Computed values

With RPBE//rev-vdW-DF2, we obtain for BH2Cl* → BHCl* + H* on Rh(211) a forward activation barrier from the adsorbed reactant of 0.05 eV and an E_a,app (from the gas-phase reactant) of -1.55 eV.

With rev-vdW-DF2, we obtain for the decomposition step of surface-bound cyclic C(CH3)CH2CH2CH2CH2 to cyclic C(CH3)CH2CH2CH2CH plus adsorbed H on Al/Sc-terminated Al3Sc(111) (remark: this method missed its lab check) a forward activation barrier from the adsorbed reactant of 0.52 eV.